DFT results

Formula & Symmetry & Case & Functional & Remark & Result \\
\hline
Au₂Zn₃(100) & Fdd2 & slab thickness = 9.2 Å & DFT-r2SCAN & - & density of states within about 0.2 eV of the Fermi level 0.299 states/eV per atom \\
AgAlS2 & Pna21 & (010) surface, 7.9 Å film & DFT-r2SCAN & - & electron affinity 3.67 eV \\
YIr₃Al₂ & P6/mmm & - & DFT-HSE06 & - & computed band gap 0.00 eV \\
YPt₂GaGe(100) & P4/nmm & slab thickness = 6.2 Å & DFT-HSE06 & - & density of states within about 0.2 eV of the Fermi level 0.426 states/eV per atom \\
Ru2Cl5I & Amm2 & neutral Xe interstitial, 32-atom cell & r²SCAN+rVV10 & - & largest shift of a host atom 1.007 Å \\
HfCrFeAl & F-43m & (110) surface, 6.5 Å film & MACE-MPA-0 (machine-learned potential) & - & surface energy 1.86 J/m2 \\
RuIr₂Co₂(0001) & R3̄m & slab thickness = 10.5 Å & DFT-PBEsol & - & magnetic moment 0.55 μB/atom \\
Sr₂ZrTiO₆ & C2/m & point defect Ag_Sr, 1 out of 6 & DFT-r2SCAN & - & substitution energy 7.68 eV \\
Cd2SnSiAs4 & I-42m & - & DFT-PBEsol & - & density of states within about 0.4 eV of the Fermi level 0.156 states/eV per atom \\
Ir3Zn & P-6m2 & - & HSE12s & - & density of states within about 0.2 eV of the Fermi level 0.682 states/eV per atom; mean Fermi velocity 5.287 10⁵ m/s \\
Nb₅WCN₅ & Cm & point defect Va_Nb⁰ (site 1 of 5), pure-element reservoirs, 36-atom supercell & DFT-PBEsol & - & formation energy 2.87 eV \\
Pb₂CdSe₃ & P3̄m1 & point defect Pb_Cd⁰, cell size N_atoms = 24 & DFT-HSE06 & - & mean outward shift of the defect site's first shell of neighbours 0.118 Å; largest shift of a host atom 0.118 Å \\
Ba₃Zr₂PbO₉ & P3̄m1 & - & DFT-PBEsol & - & computed band gap 2.92 eV \\
Hf₂Pt₃Pd & - & (110)-cut slab, thickness: approx. 7 Å & DFT-HSE06 & - & computed band gap 0.00 eV \\
CaSn₂Se₃ & C2/m & - & r²SCAN+rVV10 & doubtful & electron effective mass 0.18 m_e \\
LaYBi & P4/nmm & neutral La vacancy, 24-atom cell & DFT-HSE06 & - & density of states within about 0.4 eV of the Fermi level 0.705 states/eV per atom \\